Ag1 Rh1 S2 (space group R3m, rhombohedral) by HSE06 -> calculated least direct gap 1.80 eV, density 6.29 g/cm³
Nb1 O3 Tl1 (space group P21/c, monoclinic) by HSE06 -> calculated least direct gap 3.30 eV, calculated band gap with spin-orbit coupling 3.10 eV